Simulation summary

Crystal, Case, Method, Remark, IR intensity per cell with the field normal to the surface [km/mol]
α-cristobalite SiO₂(101) slab bearing 4.9 single silanols (≡Si-OH) per square nanometer of surface, "band of the rock of CH3 bonded to N (mixed with the rock of CH3 bonded to C; the higher in wavenumber of 2 such; one mode per cell) at the reacting site before the step O-Hf(NEtMe)(OH)2* + H2O → O-Hf(OH)3* + HNEtMe (earlier: Hf(NEtMe)4 binds at O-H and loses NEtMe as HNEtMe, then H2O replaces the grafted group's NEtMe with OH, releasing HNEtMe (twice)), in-plane cell area of 1.6 nm²", r2SCAN+rVV10, not checked against measurements, 13